First-principles data

[ωB97M-V//r2SCAN+rVV10] methylated amorphous SiO2 with 2.8 Si-CH3/nm² and 1.4 OH/nm² (model of SiOCH), reaction MoOF4 → MoOF3* + F* (opening one of the surface's Si-O bonds), surface cell area 1.45 nm² (remark: r2SCAN+rVV10 missed its lab check on barriers; a higher saddle may lie on the way; one patch of a glass that a learned potential made; the slab may have a lower form): activation barrier from the adsorbed state = 1.10 eV, transition-state energy relative to the separated reactants = 0.20 eV
[scalar-relativistic LDA] isolated Ni⁰–W⁰ atom pair, lowest state found, classical two-body scattering using the repulsive portion of V(R), COM collision energy (remark: not checked against measurements): transport cross section at 100 eV = 3.94 Å², transport cross section at 300 eV = 2.63 Å², transport cross section at 1000 eV = 1.56 Å², transport cross section at 3000 eV = 0.879 Å²
[PBE0-D4//rev-vdW-DF2] crystal-to-vapor transition 1/2 Mo2(O2CCF3)4 → MoC4F6O4, molecular crystal, sp. gr. P-1, Z(primitive) = 1 (remark: the same calculation in rev-vdW-DF2 missed its lab check on differences between like compounds): sublimation energy excluding zero-point and thermal contributions = 305.5 kJ mol⁻¹, Δ_subH at 298 K = 297.6 kJ mol⁻¹
[rev-vdW-DF2] CO2 adsorbed on Si-terminated ZrSi2(021) (axes c < a < b) (remark: this method missed its lab check on binding energies): ΔG_ads (harmonic approximation, 200 °C, 10 Pa) = 0.41 eV, ΔG_ads (harmonic approximation, 300 °C, 10 Pa) = 0.66 eV, ΔG_ads (harmonic approximation, 400 °C, 10 Pa) = 0.91 eV
[rev-vdW-DF2] the reaction CF3C(O)CC(O)CF2O* → CF3C(O)CC(O)CFO* + F* on Cu(111): d(C–F) at the transition state for the bond being cleaved = 1.66 Å, magnitude of the imaginary vibrational wavenumber at the saddle point, slab kept rigid = 124 cm^-1, net adsorbate charge at the transition state from Bader analysis = -1.81 e, zero-point energy contribution to the forward activation barrier = -0.04 eV
[rev-vdW-DF2] CH3C(CH2)N_ads → CH3C(CH)N_ads + H_ads on aluminum-terminated Al3Ta(110) (remark: this method missed its lab check): reaction barrier measured from the adsorbed reactant = 1.36 eV
[r2SCAN meta-GGA] orthorhombic Hf0.5Zr0.5O2 sandwiched between two TiN(111) electrodes with 5.6 extra O/nm², Hf atom (bonded to 1 H at 1.95 Å and 5 O at 2.04 to 2.17 Å; bonded to the added H; 3.0 Å into the orthorhombic Hf0.5Zr0.5O2 from the electrode's outer plane that the polarization points towards) at interstitial H (2.5 Å into the orthorhombic Hf0.5Zr0.5O2 from the electrode's outer plane that the polarization points towards) in a stack (remark: one small model of the interface; the oxide has a head-to-head domain wall): Bader charge on Hf in the ground state = 2.42 e, change in the atom's electron count on creating its core hole, for bands within about 1 eV of the Fermi level = 0.45
[r2SCAN+rVV10] GeH4 on Si(100)(2×1) with a single OH and a single H on each dimer, the OH groups aligned on one side of the row, not dissociated, surface concentration 0.85E14 cm-2: net Bader charge of the adsorbate = 0.01 e, ΔE_vac on adsorption = 0.04 eV
[HSE06 hybrid DFT] magnesium- and tantalum-codoped wurtzite GaN, with 25% and 12.5% of cation sites occupied, respectively, no applied stress, one SQS realization with cell contents Ga30Mg12Ta6N48 (remark: the same calculation in r2SCAN+rVV10 missed its lab check): optical dielectric constant normal to the c-axis = 5.19, optical dielectric constant along the c-axis = 5.36
[r2SCAN on HSE06 geometries] β-Si3N4, complex of C incorporated on the Si sublattice and an interstitial H atom (C_{Si}–H_{i}), charge 0, spin 1/2, about Cs symmetry, nucleus: N with 1 C at 1.44 Å and 2 Si at 1.77 Å, 1.44 Å from the atom with the most spin (remark: this charge is never the stable one): atomic spin population (Voronoi partitioning) = 0.076 electrons
[r2SCAN on r2SCAN+rVV10 geometries] hydrogenated amorphous silicon carbide (a-SiC:H, 42 at.% H, Si40C44H60 cell), one H2O molecule, at the minimum-energy site of one simulation cell, centre 2.12 Å from the closest atom of the guest-free glass, closest contact H···H = 1.82 Å (remark: not checked against measurements; the glass is a bond-switching model): dissolution energy (referenced to the free gas, negative if favorable) = -0.07 eV
[ωB97M(2)//PBE0-D3(BJ)] the gas-phase reaction Ru(acnac)3 → Ru(acnac)2 + acnac, acnac: 4-methylamino-3-penten-2-onato (remark: not checked against measurements): bond dissociation enthalpy, ΔH_298 = 354.0 kJ mol⁻¹